Calculations on Ba2YHfO6 in Fm-3m with HSE06 yield a sizes of the largest moments within atomic spheres (O) of 0.18 μB.